DFT results

At the G0W0 from r²SCAN level, ScAlCO (space group P63mc) shows a smallest direct bandgap in single-shot GW (G₀W₀) with spin–orbit effects of 3.76 eV and a computed Eg,dir − Eg (G0W0+SOC) of 1.19 eV.
At the r2SCAN level, interstitial Ni in Fe5GeB2 (space group I4/mcm) shows a binding energy Eb of one inserted Ni atom of -1.92 eV, a relaxation volume Ω_rel of an interstitial nickel atom of 13.5 Å^3 and a M_tot(host cell + one Ni atom) − M_tot(host cell) of 0.06 Bohr magnetons.